Formula; Space group; System; Theory; Remark; Result
ordered Ge₀.₈Si₀.₂; C2/m; -; DFT (PBEsol); -; "unit-cell edge length a 13.21 Å; length of lattice vector b 3.990 Å; lattice parameter c 9.750 Å"
ZrTiN2; Pmmn; (010) surface, 6.7 Å film; DFT (PBEsol); doubtful: it includes the strain energy of another functional's geometry; surface energy per unit area 1.52 J/m^2